{"compound": "RhCo4Al5", "space_group": "P4/mmm", "system": "(110) surface, 8.1 Å film", "method": "DFT-r2SCAN", "work function [eV]": 4.9}
{"compound": "MoPt₅ (101̄0)", "space_group": "P6̄2m, No. 189", "system": "film thickness 12.4 Å", "method": "DFT-r2SCAN", "work function [eV]": 5.3}
{"compound": "Ti₄Co (100)", "space_group": "I4/m, No. 87", "system": "film thickness 14.0 Å", "method": "DFT (LDA)", "work function [eV]": 3.6}
{"compound": "Cs₂IrFCl₅ (100)", "space_group": "I4mm, No. 107", "system": "film thickness 7.1 Å", "method": "DFT-PBEsol", "work function [eV]": 5.8}
{"compound": "SrZnSn₂ (010)", "space_group": "P2₁/m, No. 11", "system": "film thickness 11.3 Å", "method": "DFT-PBEsol", "work function [eV]": 3.9}
{"compound": "Ta₂W₃S₁₀", "space_group": "Cm, No. 8", "system": "isolated sheet, 2-layer slab", "method": "rVV10", "work function [eV]": 5.9}
{"compound": "SrIrIn₂ (001)", "space_group": "Cmcm, No. 63", "system": "film thickness 8.0 Å", "method": "DFT-PBEsol", "work function [eV]": 3.8}
{"compound": "Ca5Pd2", "space_group": "C2/c", "system": "(001) surface, 7.6 Å film", "method": "DFT-PBEsol", "work function [eV]": 3.0}
{"compound": "WAlO₄ (100)", "space_group": "Cmmm, No. 65", "system": "film thickness 15.9 Å", "method": "WC", "work function [eV]": 7.0}
{"compound": "In₁₀Sn₄Bi (100)", "space_group": "I4/m, No. 87", "system": "film thickness 11.2 Å", "method": "vdW-DF3-opt2", "work function [eV]": 4.2}
{"compound": "CrNbCN (112̄0)", "space_group": "R3m, No. 160", "system": "film thickness 4.6 Å", "method": "HSE12s", "remark": "doubtful", "work function [eV]": 4.1}
{"compound": "Nb₂WCrC₂ (110)", "space_group": "P4mm, No. 99", "system": "film thickness 8.9 Å", "method": "BLYP", "work function [eV]": 3.9}
{"compound": "Ti₂NbCo (110)", "space_group": "P4/mmm, No. 123", "system": "film thickness 4.2 Å", "method": "DFT-r2SCAN", "work function [eV]": 4.2}
{"compound": "RuIr₃ (111)", "space_group": "Pm3̄m, No. 221", "system": "film thickness 11.0 Å", "method": "TM", "work function [eV]": 5.4}
{"compound": "Ir5RhAl6", "space_group": "Cmmm", "system": "(010) surface, 6.3 Å film", "method": "MS0", "work function [eV]": 5.1}
{"compound": "1T-tantalum(IV) telluride", "space_group": "P3̄m1, No. 164", "system": "isolated sheet, 4-layer slab", "method": "r²SCAN+rVV10", "work function [eV]": 4.5}